First-principles data

hexagonal CHf2Ru (space group P63/mmc) by r2SCAN -> basal-plane ρe-ph at 300 K 46.16 micro-ohm cm, ρc (phonon-limited, 300 K) 20.75 micro-ohm cm, λ 0.670, 300 K electron mean free path 3.638 nm
α-sodium cobalt oxide by LDA -> cell volume per atom 9 A^3/atom